Calculated properties

At the r²SCAN level, Ti3Mo [Immm, #71] shows a magnetic moment of 0.00 μB per atom. According to r²SCAN's bands fitted to HSE06's (with spin-orbit coupling), TlGaTeS [Fmmm, #69] (temperature: 900, bands: hse06, doping: 19) has a band gap of the bands used, in HSE06 with spin-orbit coupling, negative for an overlap of 0.61 eV. At the r²SCAN+rVV10 level, NH4Zn4RhZr3F24 [P1, #1] shows a density of 3.87 g/cm³, an energy above competing phases of 68 meV/atom and a cohesive energy of 4.59 eV/atom. According to r²SCAN+rVV10, BaSbI [P2_1/m, #11] has a formation energy of -1.54 eV per atom.